Simulation summary

When a neutral N vacancy in VNCl4 (P-1) (36-atom cell) is calculated with DD-r²SCANH, the computed largest gap near EF is 3.026 eV, the computed gap between the highest occupied and lowest unoccupied levels is 3.026 eV, the net spin magnetisation per cell is 1 μB and the largest single-site spin moment (m_max) is 1.007 μB.
When the (010) facet of FeCo5Al6 (Cmmm, No. 65) (film 6.0 angstroms in thickness) is calculated with PBEsol+SOC (remark: doubtful: it includes the strain energy of another functional's geometry), the surface energy per unit area is 2.56 J/m2.
When Mn5Al8 (R3m, No. 160) is calculated with PBEsol+DMFT, the max. long-lived d moment (PM state) is 0.758 μB and the largest instantaneous d-shell magnetic moment is 2.104 μB.
When InGa5TeS5 (Cm, No. 8) is calculated with HSE06+D3(BJ), the computed band gap is 2.13 eV.
When the (010) facet of Ca5S4Se (C2/m, No. 12) (film 8.0 angstroms in thickness) is calculated with HSE12s, the computed band gap is 3.17 eV.
We ran HSE on a neutral N vacancy defect (site 1 of 3) in In2GaN3 (P-4m2, No. 115) (vs. pure elements, 48 atoms/cell) (remark: doubtful: it includes the strain energy of another functional's geometry) and found that its E_f is 2.24 eV.
We ran GGA-PBEsol on Hf substituting for Sc in LaScTiIr2 (I-4m2) (1 in 5) and found that its substitution energy E_sub is -0.03 eV.
We ran GGA-PBEsol on Fe2Co3Pd2 (C2/m, No. 12) and found that its electronic density of states near the Fermi level (within about 0.4 eV) is 1.049 states/eV per atom, its DOS spin polarization near EF is -56.94 %, its G_Hill is 76.34 GPa, its Hill Young's modulus EH is 204.4 GPa, its highest Γ-point phonon frequency of the simulation cell is 254.8 cm-1 and its largest single-site spin moment (m_max) is 2.716 μB.
When the (11-20) surface of GdZnPO (R-3m) (7.8 Å film) is calculated with MACE-MPA-0 (machine-learned potential), the surface energy per unit area is 1.01 J/m2.
We ran r²SCAN+D3(BJ) on neutral Cu at an interstitial site in In2Al5Sb7 (I-4m2, No. 119) (vs. pure elements, 28 atoms/cell) (remark: doubtful: it includes the strain energy of another functional's geometry) and found that its E_f is 1.63 eV.
When a neutral O vacancy defect (next to 2 Ti and 1 V) in TiVO4 (Pmc21, No. 26) (vs. pure elements, 24 atoms/cell) is calculated with GGA-PBEsol, the E_f is 4.76 eV.
When the (001) surface of Mg3MoN3 (Cmcm) (8.9 Å film) is calculated with r²SCAN, the surface energy per unit area is 1.02 J/m2.
We ran LDA on the (110) facet of RhSn4 (Ccce, No. 68) (film 11.1 angstroms in thickness) (remark: doubtful: it includes the strain energy of another functional's geometry) and found that its surface energy per unit area is 0.92 J/m2.
When Re incorporated on the Mo sublattice (site 1 of 2) in delta-MoN (P63mc, No. 186) (1 out of 16) is calculated with r²SCAN, the lattice parameter a is 5.731 Å, the lattice parameter c is 5.642 Å, the ⟨d⟩ from the doped site to its 6 NNs is 2.164 Å and the per-atom volume change ΔV/V0 is -0.137 %.
We ran BLYP+U on neutral antisite S on the Te sublattice (site 1 of 5) in Zn6STe5 (Pm, No. 6) (24-atom supercell) and found that its computed largest gap near EF is 0.955 eV and its computed gap between the highest occupied and lowest unoccupied levels is 0.955 eV.
When Mg3Cd2Zn3O8 (Cm) is calculated with HSE, the computed largest gap near EF is 2.139 eV and the computed gap between the highest occupied and lowest unoccupied levels is 2.139 eV.